Calculated properties

Formula  Symmetry  Case  Theory  Remark  Static relative permittivity  experimental value
K2HfF4BrCl  Cm  at 3 GPa  r²SCAN  -  6.6  -
RbCdInCl6  P312  -  r²SCAN  -  6.0  -
10H-zinc sulphide  -  -  GGA-PBEsol  -  9.0  ZnS (β, F-43m): static permittivity = 8.3
BeZn3Te4  P-43m  +1.5% biaxial strain in the (111) plane, other dimensions held  PBEsol+D3(BJ)  -  10.7  -
Al2SnSe  I-42d  -  GGA-PBEsol  doubtful  16.6  -
Zn6ZrO8  Fm-3m  -  GGA-PBEsol  doubtful  27.8  -
CsRbAu2F8  Imm2  -  r²SCAN  -  5.8  -
AuAlTe2  R-3m  -  r²SCAN  -  12.6  -